Simulation summary

| compound | case | theory | remark | incorporation energy relative to the isolated gas species (negative if bound) [eV] | change in zero-point energy on dissolution [eV] |
|---|---|---|---|---|---|
| amorphous SiO2 of ordinary density, built by bond switching | one CH4 molecule, at one cell's lowest site, centred 3.2 Å from the nearest atom of the undisturbed glass, closest contact H to O 2.65 Å | r2SCAN+rVV10 | not checked against measurements; the glass is a bond-switching model | -0.34 | 0.04 |